DFT results

## orthorhombic NbO<sub>2</sub>I (Pnma)
r2SCAN with spin–orbit coupling results
r2SCAN E<sub>g</sub> w/ SOC: 1.11 eV